Simulation summary

MACE-MPA-0 (machine-learned potential) predicts that In2B6N5P3 (P3m1, No. 156) has a formation energy from the elements of 0.0 eV per atom. PET-OMat-S (machine-learned potential) predicts that V5Ru4Pt (P4/mmm, No. 123) has a formation energy from the elements of -0.2 eV per atom.